| formula | case | functional | remark | C 1s binding energy (referenced to the vacuum level of the adsorbate-free surface, calibrated to one measured line) [eV] |
|---|---|---|---|---|
| dried non-crystalline SiO$_2$ with strained, surface-exposed Si and free OH at an areal density of 1.4 nm⁻² | C atom (in CH3; bonded to 3 H, and to Si of the surface) of reacted InMe3 (split into C2H6In (on O) and CH3 (on Si)), adsorbed at a surface density of 0.69 × 10¹⁴ per cm² | PBEsol ΔSCF on r2SCAN+rVV10 geometries | its lab check passed, but had no case like this; one small patch, and a learned potential made the glass; the surface is metastable, as it has a lower form; other products may be lower | 290.61 |